Simulation summary

K2O (Pnma, No. 62) by PBEsol → min. optical phonon freq. at Γ (imag. as negative) 61.85 cm⁻¹, average high-frequency dielectric constant 3.325, directionally averaged long-wavelength refractive index 1.823
AlIn3P2AsSb (P1), -1% uniaxial strain along [010] by HSE06 → min. optical phonon freq. at Γ (imag. as negative) 62.13 cm⁻¹
BaNbCuAs2 (I-4m2) by PBEsol → min. optical phonon freq. at Γ (imag. as negative) 76.24 cm⁻¹, phonon contribution to the basal-plane electrical resistivity at 300 K 87.61 μΩ cm, ρ_ph(300 K) along c 257.8 μΩ cm, total EPC strength λ 0.885, electron mean free path λ (300 K) 1.981 nm
Zr3Rh6Fe2Co (C2/m, No. 12) by PBEsol (remark: not the ground state) → min. optical phonon freq. at Γ (imag. as negative) 86.57 cm⁻¹
SnGe3C8 (P3m1, No. 156) by PET-MAD-S 1.6 (machine-learned potential) → min. optical phonon freq. at Γ (imag. as negative) 78.07 cm⁻¹
YCd2PO6 (R-3, No. 148) by HSE06 → min. optical phonon freq. at Γ (imag. as negative) 62.54 cm⁻¹
HgTlInSnBr4 (Cm) by HSE06 → min. optical phonon freq. at Γ (imag. as negative) -26.81 cm⁻¹
Zr2Se (P63/mmc, No. 194), under biaxial strain of +1.5% in the (11-20) plane by PBEsol → min. optical phonon freq. at Γ (imag. as negative) 76.64 cm⁻¹
TaNbAsP (Imm2, No. 44) by PET-OMat-S (machine-learned potential) → min. optical phonon freq. at Γ (imag. as negative) 134.8 cm⁻¹
Ba2BiTaO6 (R-3), +2% biaxial strain in the (10-10) plane, other dimensions held by r2SCAN → min. optical phonon freq. at Γ (imag. as negative) -37.85 cm⁻¹, average high-frequency dielectric constant 5.148, directionally averaged long-wavelength refractive index 2.269
D03 Fe3Si, [001] axis strained uniaxially by -1.6% by PBEsol → min. optical phonon freq. at Γ (imag. as negative) 265.4 cm⁻¹
Mg3InGe8 (R-3m, No. 166) by MACE-MPA-0 (machine-learned potential) → min. optical phonon freq. at Γ (imag. as negative) 45.18 cm⁻¹
Co2NiZnN (P4/mmm, No. 123) by PET-OMat-S (machine-learned potential) → min. optical phonon freq. at Γ (imag. as negative) 148.1 cm⁻¹
NaLiSn2I6 (R3, No. 146) by PBEsol → min. optical phonon freq. at Γ (imag. as negative) 32.56 cm⁻¹, average high-frequency dielectric constant 6.442, directionally averaged long-wavelength refractive index 2.538
BaLaTe2 (R-3m, No. 166), under biaxial strain of +2% in the (0001) plane by SevenNet-0 (machine-learned potential) → min. optical phonon freq. at Γ (imag. as negative) 59.40 cm⁻¹
HfPtS4 (P-3m1), +2% biaxial strain in the (0001) plane, other dimensions held by r2SCAN+D3(BJ) → min. optical phonon freq. at Γ (imag. as negative) 24.64 cm⁻¹
MoZr2Se3Te3 (Cm, No. 8) by rVV10 (remark: not the ground state) → min. optical phonon freq. at Γ (imag. as negative) 58.50 cm⁻¹
MgCd4O5 (I-4) by r2SCAN+D4 → min. optical phonon freq. at Γ (imag. as negative) 79.19 cm⁻¹
InAl5As4Sb2 (P3m1, No. 156) by r2SCAN → min. optical phonon freq. at Γ (imag. as negative) 30.23 cm⁻¹, lattice thermal conductivity at 300 K, averaged over x, y and z 16.01 W m⁻¹ K⁻¹, κ_L perpendicular to c at 300 K 21.51 W m⁻¹ K⁻¹, κ_l,avg (300 K, no isotope scattering) 16.07 W m⁻¹ K⁻¹
InGa3P3As (Amm2, No. 38), [001] axis strained uniaxially by -0.5% by PBEsol → min. optical phonon freq. at Γ (imag. as negative) 56.78 cm⁻¹
LiCuGa2Se4 (I-42m, No. 121), [100] axis strained uniaxially by +1% by r2SCAN → min. optical phonon freq. at Γ (imag. as negative) 71.05 cm⁻¹
CdZn3S3Te (Cm, No. 8), [100] axis strained uniaxially by +3% by revPBE0 → min. optical phonon freq. at Γ (imag. as negative) 39.78 cm⁻¹
NbTa2Mo6 (P-31m, No. 162) by PBEsol → min. optical phonon freq. at Γ (imag. as negative) 117.6 cm⁻¹, phonon contribution to the basal-plane electrical resistivity at 300 K 4.740 μΩ cm, ρ_ph(300 K) along c 4.344 μΩ cm, total EPC strength λ 0.256, electron mean free path λ (300 K) 17.25 nm
Si5C3 (R3m, No. 160), [0001] axis strained uniaxially by +2% by PBEsol → min. optical phonon freq. at Γ (imag. as negative) 84.60 cm⁻¹